We ran optB86b-vdW on NbU₃C₄ (Pm3̄m, #221) and found that its surface energy of the lowest termination of the easiest face is 1.81 J/m² and its work function of the lowest termination of the easiest face is 2.53 eV.
We ran r2SCAN meta-GGA on Mo₂LaSi₂C (P4/mmm, #123) and found that its surface energy of the lowest termination of the easiest face is 0.65 J/m² and its work function of the lowest termination of the easiest face is 2.45 eV.
We ran r2SCAN meta-GGA on Cu₂Sc₆O (P2₁/c, #14) and found that its surface energy of the lowest termination of the easiest face is 1.59 J/m².
We ran r2SCAN meta-GGA on InMg₃Y₄ (Im3̄m, #229) and found that its surface energy of the lowest termination of the easiest face is 1.03 J/m².
When Fe4CoSiB2 (I4/mcm) is calculated with r2SCAN meta-GGA, the surface energy of the lowest termination of the easiest face is 2.04 J/m² and the work function of the lowest termination of the easiest face is 4.80 eV.
We ran r²SCAN+rVV10 on La₃Sb₂Te (Immm, #71) and found that its surface energy of the lowest termination of the easiest face is 0.65 J/m² and its work function of the lowest termination of the easiest face is 3.20 eV.
We ran r2SCAN meta-GGA on Hf5Ge3 (P63/mcm) and found that its surface energy of the lowest termination of the easiest face is 1.47 J/m² and its work function of the lowest termination of the easiest face is 4.14 eV.
When Ga₂ZnY₃ (Cmcm, #63) is calculated with r2SCAN meta-GGA, the surface energy of the lowest termination of the easiest face is 0.87 J/m² and the work function of the lowest termination of the easiest face is 2.96 eV.
When Hf2Ta2VAlC4 (P63/mmc) is calculated with r2SCAN meta-GGA, the surface energy of the lowest termination of the easiest face is 1.63 J/m² and the work function of the lowest termination of the easiest face is 4.03 eV.
We ran r2SCAN meta-GGA on Ni₄Sc₃Ge₄ (Immm, #71) and found that its surface energy of the lowest termination of the easiest face is 1.32 J/m².
We ran r²SCAN+rVV10 on Hf₄MgN₅ (I4/m, #87) and found that its surface energy of the lowest termination of the easiest face is 1.94 J/m² and its work function of the lowest termination of the easiest face is 2.02 eV.
We ran r2SCAN meta-GGA on IrNiLa (Imma, #74) and found that its surface energy of the lowest termination of the easiest face is 1.15 J/m².
We ran r2SCAN meta-GGA on Y10Sn3Te3 (P-62m) and found that its surface energy of the lowest termination of the easiest face is 0.48 J/m² and its work function of the lowest termination of the easiest face is 2.92 eV.
We ran r2SCAN meta-GGA on NiMn₃ (Pmm2, #25) and found that its surface energy of the lowest termination of the easiest face is 1.83 J/m² and its work function of the lowest termination of the easiest face is 4.05 eV.
When CuYAs₂ (P4/nmm, #129) is calculated with r2SCAN meta-GGA, the surface energy of the lowest termination of the easiest face is 0.87 J/m².
We ran r2SCAN meta-GGA on InRuY₂ (P4/mmm, #123) and found that its surface energy of the lowest termination of the easiest face is 0.72 J/m² and its work function of the lowest termination of the easiest face is 2.94 eV.
We ran r2SCAN meta-GGA on Hf₅MgN₆ (C2/m, #12) and found that its surface energy of the lowest termination of the easiest face is 1.64 J/m² and its work function of the lowest termination of the easiest face is 1.83 eV.
When Zr7N8 (P-1) is calculated with DFT (PBEsol), the surface energy of the lowest termination of the easiest face is 1.44 J/m² and the work function of the lowest termination of the easiest face is 2.57 eV.
When dinickel germanide (Ni₂Ge) (P6₃/mmc, #194) is calculated with r2SCAN meta-GGA, the surface energy of the lowest termination of the easiest face is 1.20 J/m² and the work function of the lowest termination of the easiest face is 4.55 eV.
When La₄Te₂Cl₃ (P3̄m1, #164) is calculated with r²SCAN+rVV10, the surface energy of the lowest termination of the easiest face is 0.12 J/m² and the work function of the lowest termination of the easiest face is 3.34 eV.
We ran r²SCAN+rVV10 on Y₆C₂N (C2/m, #12) and found that its surface energy of the lowest termination of the easiest face is 0.99 J/m² and its work function of the lowest termination of the easiest face is 3.85 eV.
We ran r2SCAN meta-GGA on SnHf₂ (Pnma, #62) and found that its surface energy of the lowest termination of the easiest face is 1.52 J/m² and its work function of the lowest termination of the easiest face is 4.24 eV.
We ran r2SCAN meta-GGA on Sc₅Sb₄Se (Immm, #71) and found that its surface energy of the lowest termination of the easiest face is 0.53 J/m².
When BaSn3O4 (P-62c) is calculated with r²SCAN+rVV10, the surface energy of the lowest termination of the easiest face is 0.56 J/m².
We ran r²SCAN+rVV10 on TaInSe₂ (P6̄m2, #187) and found that its surface energy of the lowest termination of the easiest face is 0.31 J/m² and its work function of the lowest termination of the easiest face is 5.46 eV.
We ran r2SCAN meta-GGA on In₉Rh₄Y₁₁ (Cmmm, #65) and found that its surface energy of the lowest termination of the easiest face is 1.01 J/m².
We ran r2SCAN meta-GGA on CoPd2Te2 (Ibam) and found that its surface energy of the lowest termination of the easiest face is 0.28 J/m².
We ran r²SCAN+rVV10 on Fe3NiN (Pm-3m) and found that its surface energy of the lowest termination of the easiest face is 1.25 J/m² and its work function of the lowest termination of the easiest face is 4.32 eV.
We ran r2SCAN meta-GGA on ScRuP (P-62m) and found that its surface energy of the lowest termination of the easiest face is 1.58 J/m² and its work function of the lowest termination of the easiest face is 3.43 eV.
We ran r2SCAN meta-GGA on C15 CaNi2 (Fd-3m) and found that its surface energy of the lowest termination of the easiest face is 0.87 J/m² and its work function of the lowest termination of the easiest face is 2.92 eV.
When SrMg9Pt2 (I41/amd) is calculated with DFT (PBEsol), the surface energy of the lowest termination of the easiest face is 0.69 J/m².
When Zr2Fe3Al (P63/mmc) is calculated with r2SCAN meta-GGA, the surface energy of the lowest termination of the easiest face is 1.52 J/m² and the work function of the lowest termination of the easiest face is 4.45 eV.